In4PAs2Sb [P3m1]
functional: PET-MAD-S 1.6 (machine-learned potential)
elastic constant C44: 21.22 GPa
Poisson's ratio (Hill average): 0.301
Vickers hardness (empirical estimate): 3.768 GPa
longitudinal speed of sound in a polycrystal: 4.028 km/s
transverse speed of sound in a polycrystal: 2.147 km/s
elastic Debye temperature: 231.9 K

InS (indium monosulfide) [C2/m, No. 12], ε_biax = +3% in the (010) plane
functional: LDA
computed band gap: 0.46 eV
lab value: unstrained InS (orthorhombic, Pnnm): band gap = 1.9 eV

PdCoOS [R3m, No. 160], ε_biax = +2% in the (11-20) plane
functional: PBEsol
remark: doubtful
shortest distance from O to its first shell of neighbours: 2.009 Å

In3GaSe3S, nanosheet, biaxial in-plane strain ε = -2.4%
functional: PBEsol
remark: doubtful
ionization potential: 6.02 eV